Computed values

Crystal	Space group	Method	Result
GaTlTe2	I4/mcm	DFT (r2SCAN)	shear modulus (Hill average) 13.59 GPa; Young's modulus (Hill average) 34.42 GPa; elastic constant C11 36.01 GPa; elastic constant C12 16.97 GPa; elastic constant C13 13.42 GPa; elastic constant C33 66.49 GPa
Al4InY3O12	R3	MACE-MPA-0 (machine-learned potential)	shear modulus (Hill average) 75.96 GPa; Young's modulus (Hill average) 199.0 GPa; highest zone-centre vibration of the computed cell 694.2 cm⁻¹; energy of mixing from InAlO3 and YAlO3 in the R32 structure -1.557 meV/atom